First-principles data

At the DFT (r2SCAN) level, Ba2GeS3F2 (space group Pnma) (at 600 K) shows a lattice thermal conductivity κL of 1.4 W/m-K, an isotopically pure lattice thermal conductivity of 1.4 W/m-K, a κ_lat (grain size 100 nm) of 1.1 W/m-K, a lattice heat diffusivity of 0.81 mm²/s, a CV/V of 1.76 MJ/(m³ K) and a heat-capacity-weighted anharmonic linewidth (% of frequency) of 4.5.